First-principles data

compound	space group	theory	E_f [eV per atom]	lab value
monoclinic MnCu2BaBr8	C2/m, No. 12	r2SCAN+U+rVV10	-1.08	-
CaAgP	P21/m	r2SCAN	-0.87	-
hexagonal Ni4SrB	P6/mmm, No. 191	r2SCAN	-0.17	-
LiRu2(P2O7)2	P-1	r2SCAN	-2.00	-
monoclinic UPb2Li3Se6	C2/m, No. 12	r2SCAN+rVV10	-1.15	-
cubic Ga7Ag	Fm-3m, No. 225	r2SCAN	0.12	-
orthorhombic InCo2Ti2	Immm, No. 71	r2SCAN	-0.15	-
tetragonal Ru4SmB4	I41/acd, No. 142	r2SCAN	-0.52	-
tetragonal ZrP2S8	P-4n2, No. 118	r2SCAN+rVV10	-0.67	-
Fr2Se3	Cmc21	r2SCAN+rVV10	-0.95	-
monoclinic C3H9Br2N	P21/c, No. 14	r2SCAN+rVV10	-0.27	-
tetragonal Os2GdPrP2O2	P4mm, No. 99	r2SCAN	-2.00	-
monoclinic Nb4CN	C2/m, No. 12	r2SCAN	-0.77	-
trigonal Ni2CaRb3F9	P-3m1, No. 164	r2SCAN+U	-3.02	-
hexagonal LaTe	P63/mmc, No. 194	r2SCAN+rVV10	-1.76	LaTe (Fm-3m): formation enthalpy = -279.2 kJ/mol (298 K, Knudsen effusion mass spectrometry)
monoclinic In4Ni3	C2/m, No. 12	r2SCAN	-0.13	-
RbBaAsSe4	P21/m	r2SCAN+rVV10	-1.14	-
tetragonal K2CsSbS4	I-42m, No. 121	r2SCAN+rVV10	-1.04	-
tetragonal MnRb2SbF6	I4/mmm, No. 139	r2SCAN+U	-2.60	-
cubic PaAlBa2S6	Fm-3m, No. 225	r2SCAN+rVV10	-1.99	-
tetragonal Pd9MnCr2	P4/mmm, No. 123	r2SCAN	-0.22	-
rhombohedral Ta3MnCa4N8	R-3m, No. 166	r2SCAN	-1.33	-
hexagonal MnRb2F6	-	r2SCAN+U	-2.94	-
rhombohedral InCuTe2	R3m, No. 160	r2SCAN+rVV10	-0.28	InCuTe2 (I-42d): formation enthalpy = -107.1 kJ/mol